First-principles data

Calculations on SiH2Cl adsorbed on silicon-terminated CoSi2(111) after deposition of 16.1 at./nm² of silicon (in-plane cell area 1.12 nm²) with rev-vdW-DF2 yield a d_min(Si_ads-Si_surf) of 2.36 angstrom, an internal Si-H bond length of the adsorbate of 1.49 angstrom and an internal Si-Cl bond length of the adsorbate of 2.08 angstrom.
Calculations on interstitial He in TiSi2 [Fddd] (most stable site, He next to 1 Ti and 2 Si, host Si displaced off the lattice sites) with r2SCAN meta-GGA (remark: rough, from a coarse k-mesh) yield a defect relaxation volume of 11.0 Å3.
Calculations on the V_O+H complex in a-InGaO with In:Ga = 2:1 (Ga–H–In bridge in charge state +1, Ga–H 1.58 Å, H–In 2.44 Å, min. H···O separation 2.70 Å) with r2SCAN meta-GGA (remark: a learned potential made the glass; this method's wavenumbers just missed their lab check) yield a highest harmonic vibrational frequency of H of 1752 cm⁻¹ and a Bader charge of H of -0.43 e.
Calculations on the reaction cyclo[CH2CH2CH2CH2CH2CH2]* → cyclo[CH2CH2CH2CH2CH2CH]* + H* on Si-terminated hexagonal MoSi2(10-11) with optB88-vdW//rev-vdW-DF2 (remark: the same calculation in rev-vdW-DF2 missed its lab check) yield an activation energy from the adsorbed reactant of 1.65 eV and a transition-state energy referenced to the vapor-phase reactant of 1.06 eV.
Calculations on the etch step SF6(g) → 3 F (each on 1 Ir) + SF3 (near the surface, with no covalent bond to it), where the SF3 is held as a cation (SF6 breaking its S-F bond) on clean Ir(111) (surface area of 1.02 nm² per cell) with RPBE//r2SCAN+rVV10 (remark: not checked against measurements; a structure isn't fully relaxed) yield an activation energy from the adsorbed state of 0.90 eV, a transition-state energy relative to the separated reactants of 1.09 eV, a reverse reaction barrier of 1.71 eV and a max_(i<j) (Ej − Ei) along the reaction path of 1.09 eV.
With r2SCAN meta-GGA, we obtain for H interstitial in an amorphous In-Ga mixed oxide (In:Ga = 1:1 by moles of metal) (-1 charge, hydroxyl H on an O linked to Ga at 2.06 Å and In at 2.24, 2.30 Å, next O at 2.13 Å from H) (remark: a learned potential made the glass; this method's wavenumbers just missed their lab check) an O-H stretching frequency in the harmonic approximation of 3522 cm⁻¹, a r(O–H) of 0.977 angstrom and a Bader charge of H of 0.60 e.
With r2SCAN ΔSCF on r2SCAN+rVV10 geometries, we obtain for a surface Hf atom (bonded to 6 O, and to P of the adsorbate; 1.1 Å below the adsorbate-free surface's top heavy atom) beside intact adsorbed PH3 on HfO2(-111) (monoclinic, clean surface) (adsorption density 0.76 nm⁻²) (remark: its lab check passed, but had no case like this; less sure for a transition metal in a compound) a Hf 4f7/2 chemical shift referenced to the substrate's own Hf 4f7/2 line of 0.20 eV, a Hf 4f7/2 core-level shift excluding final-state screening, relative to the same line of the substrate of 0.17 eV and a Hf 4f7/2 core-level shift from the substrate line (final-state part only) of 0.03 eV.
Calculations on the reaction Ir(Me-amd)(CO)2* → Ir(Me-amd)(CO)* + CO* on Al/Ir-terminated IrAl(110) (Me-amd: N,N'-dimethylacetamidinate) with rev-vdW-DF2 yield a breaking Ir-C bond distance at the TS of 2.87 angstrom, a rigid-slab imaginary frequency at the first-order saddle point, given as a positive number of 30 cm⁻¹, a q_Bader(ads) at the TS of -0.71 e and a ZPE(TS) − ZPE(reactant state) of -0.07 eV.
With r2SCAN+rVV10, we obtain for wurtzite GaN alloyed with Mg and Hf at 16.7% and 16.7% of the cation sites, respectively ((0001) film, equibiaxial strain -2%, one SQS realization, cell contents Ga32Mg8Hf8N48) a mean Bader charge on Ga atoms of 1.65 e, a mean Bader charge on Mg atoms of 1.69 e, a mean Bader charge on Hf atoms of 2.31 e and a mean Bader charge on N atoms of -1.77 e.
Calculations on dichlorodimethylsilane adsorbed on amorphous Al2O3 with 7.2 OH/nm² (A = 1.11 nm² per cell) with r2SCAN+rVV10 (remark: one patch of a glass that a learned potential made; the slab has a lower form) yield a nearest-neighbour distance from the molecule's Si to surface O of 1.75 angstrom, a nearest-neighbour distance from the molecule's Cl to surface H of 1.99 angstrom, a maximum Si-Cl bond elongation upon adsorption of 16 % and a net charge of the adsorbed molecule by Bader charge analysis of 0.08 e.
Calculations on a C atom (in C6H17HfN2; bonded to 3 H and C; one of 2 alike) of the adsorbed product of the step O-Hf(NEtMe)3* + H2 → O-HfH(NEtMe)2* + HNEtMe (earlier: Hf(NEtMe)4 binds at O-H and loses NEtMe as HNEtMe) on α-cristobalite SiO2(101) with 4.9 single silanols per nm² (coverage 0.61 per nm²) with HSE06 ΔSCF on r2SCAN+rVV10 geometries (remark: its lab check passed, but had no case like this; the product may have lower forms) yield a binding energy Eb of the carbon 1s level with respect to the vacuum level of the surface without adsorbates (calibrated to one measured line) of 289.75 eV.
Calculations on the gas-phase reaction SiBr(CH3)3 → Si(CH3)3 + Br with r2SCAN-D4//PBE0-D3(BJ) (remark: not checked against measurements) yield a reaction enthalpy at 298 K of 410.6 kJ/mol.
Calculations on interstitial Zn in ferroelectric LiTaO3 [R3c] with HSE06 hybrid DFT (remark: the guest may have taken a host atom's site; this charge state isn't settled) yield a r_min(Zn–O), charge state q = +2 of 1.99 angstrom.
Calculations on MgCu2-type ZrW2 (crystal structure from r2SCAN) with HSE06 + Boltzmann transport with a constant mean free path (remark: not checked against measurements) yield a transverse orbital magnetoresistance Δρ/ρ at Bλ = 100 T nm (averaged over three axes) of 0.77 %, a transverse orbital magnetoresistance Δρ/ρ at Bλ = 1000 T nm (averaged over three axes) of 25 %, an orbital magnetoresistance with field parallel to current (average of three axes, B times mean free path = 100 T nm) of 0.13 % and an orbital magnetoresistance with field parallel to current (average of three axes, B times mean free path = 1000 T nm) of 4.9 %.
With r2SCAN on r2SCAN+rVV10 geometries, we obtain for the reaction As-Se + H2O → As-OH + H-Se of one molecule with one As-Se bond in As2Se3 in non-crystalline form (attack on As bonded to 3 Se, cleaving one typical 2.43 Å bond to Se that bridges 2 As at 98°) (remark: barely checked against measurements; a learned potential made the glass; probably about 0.2 eV too low, to judge by coupled cluster on molecules) an ETS (vs. free gas + empty glass) of 1.48 eV and an activation barrier ΔE‡ referenced to the molecule's most stable precursor state at the bond of 1.58 eV.
Calculations on N on O's site in amorphous In-Ga oxide (In:Ga = 1:2) (at an O site originally bonded to Ga at 1.93 Å, Ga at 1.95 Å, Ga at 1.97 Å, In at 2.15 Å, Fermi level at the conduction band minimum, against ½N2 and ½O2) with HSE06 hybrid DFT (remark: a learned potential made the glass; not checked against measurements, and a related check on crystals missed; one site in one model; may include the glass's own relaxation) yield a ΔEf (charge -1) of 3.98 eV.
With ωB97X-D3(BJ), we obtain for gaseous PbMe⁻ (triplet, anion of: methyllead) a zero-point energy correction of 0.920 eV, a smallest harmonic wavenumber of 398 cm⁻¹ and a highest harmonic vibrational frequency of 3106 cm⁻¹.
Calculations on a Zn atom (bonded to 4 O at 1.96 to 2.04 Å) in amorphous indium gallium zinc oxide with an atomic ratio of In:Ga:Zn = 3:1:2 (quenched sample no. 4, free of defects) with HSE06 on r2SCAN geometries (remark: such values missed their lab check; a learned potential made the glass) yield a C_Q(⁶⁷Zn) of 17.1 MHz.
With transition-state theory on r2SCAN+rVV10, we obtain for bis(ethylcyclopentadienyl)ruthenium adsorbed on a full inhibitor layer of trichloro(propyl)silane (bound by Si(nPr)Cl3 → SiC3H7Cl2* + Cl*; 2.0 per nm²), less one molecule per cell, on clean Cu(111) (A = 1.48 nm² per cell) (remark: not checked against measurements; with estimated vibrations) an activation energy for molecular desorption from the Arrhenius equation at 250 °C of 1.17 eV, a log10 of the prefactor of molecular desorption in s⁻¹ at 250 °C of 18.2, a lg(k_des/s⁻¹), molecular desorption, T = 150 °C of 4.3, a lg(k_des/s⁻¹), molecular desorption, T = 250 °C of 7.0 and a lg(k_des/s⁻¹), molecular desorption, T = 350 °C of 8.8.
With r2SCAN+rVV10, we obtain for the reaction CoCp(CO)2 → Co(C5H5)(CO)* + CO* (CoCp(CO)2 = dicarbonyl(cyclopentadienyl)cobalt) at a full inhibitor layer of butanethiol (bound by BuSH → C4H9S* + ½ H2; 5.7 per nm²), less one molecule per cell, on clean Ru(0001) (A = 1.57 nm² per cell) (remark: not checked against measurements; the inhibitors move aside, over an unknown barrier) a ΔE_rxn (separated reactants → adsorbed products) of -1.97 eV.
With HSE06 on r2SCAN geometries, we obtain for an O atom (bonded to 1 In, 2 Ga and 1 Zn; 2.49 Å from the defect) at an O vacancy (charge +2; the missing O was bonded to 3 In and 1 Zn; nearest metals In at 2.2 Å, In at 2.3 Å, In at 2.6 Å, Zn at 2.7 Å and Ga at 3.1 Å) in InGaZnO4 (amorphous, quench rate = 3 K/ps) (remark: such values missed their lab check; a learned potential made the glass) a ¹⁷O QCC (C_Q) of -1.36 MHz.
With RPBE//r2SCAN+rVV10, we obtain for the removal of one surface atom as AlBr2(g) on Br-adsorbed Al(111) (θ = 7.3 Br/nm², initially adsorbate-free surface) (surface area of 0.83 nm² per cell) (remark: not checked against measurements; a rebuilt layer, which a real surface needn't reach; an upper bound) a lowest-energy removal cost among the sites examined, any ligands taken off the surface of 1.70 eV.
With r2SCAN+rVV10, we obtain for a metal-ferroelectric-metal stack of (001)-oriented Pca2_1 Hf0.5Zr0.5O2 and Si-terminated CoSi2(001) at zero bias (8 cation planes thick, ordered alloy, fluorite-type CoSi2 strained to fit the film, abrupt single-domain model, polarization counted from cubic fluorite, with 1 O removed for each outermost cation at its top interface, polarized toward the top interface, at the interface that the polarization points away from) (remark: not checked against measurements; the electrode is strained by up to 5.1%) a d_int (last cation plane of the film to first plane of the electrode) of 2.81 angstrom, a rumpling of the electrode's first atomic plane of 0.13 angstrom, a Bader charge per unit area of the electrode half nearer the interface of 3.91 e/nm², a ⟨q_Bader⟩ of the film's outermost O atoms of -1.50 e and a z(outermost O) − z(outermost cations) in the film (z pointing outward) of 1.19 angstrom.
With transition-state theory with Eckart tunneling on ωB97M-V//ωB97X-D3(BJ), we obtain for the gas-phase reaction HfCpCl3 + Si(CH3)(OSiH3)3 → Hf(CH3)CpCl2 + SiCl(OSiH3)3 (second reactant: a molecular model of a methyl; surface modeled: a low-k organosilicate) (remark: not checked against measurements; another of the model's groups binds in the highest saddle, which may lie too low) a log10 k at 100 °C (high-pressure limit, k in cm³ molecule⁻¹ s⁻¹) of -39.8, a log10 k at 200 °C (high-pressure limit, k in cm³ molecule⁻¹ s⁻¹) of -35.3, a log10 k at 300 °C (high-pressure limit, k in cm³ molecule⁻¹ s⁻¹) of -32.2 and a log10 k at 400 °C (high-pressure limit, k in cm³ molecule⁻¹ s⁻¹) of -30.1.